Computed values

Compound, Space group, Functional, Incompressibility [GPa]
ordered Ta0.5Nb0.5W, "F-43m, no. 216", GGA-PBEsol, 258
MgZn3C4N8, "R-3m, no. 166", GGA-PBEsol, 117
Y2CuGa, "P4/mmm, no. 123", MACE-MPA-0 (machine-learned potential), 72
HfMoSi, "P-62m, no. 189", PET-OMAD-S (machine-learned potential), 179